Simulation summary

glassy As2Se3, reaction As-Se + H2O → As-OH + H-Se of one molecule with one As-Se bond, at one 2.5 Å bond picked as typical, with the attacked As bonded to 3 Se, and the leaving Se to 2 As at an angle of 88° to the bond, in the product | r2SCAN+rVV10 (remark: a learned potential made the glass; the attacked bond doesn't fully break) | net charge on the attacked As by Bader partitioning 1.04 e | leaving Se Bader charge -0.14 e | Bader charge of the molecule-derived O -1.20 e | AIM charge on the hydrogen atom being transferred 0.00 e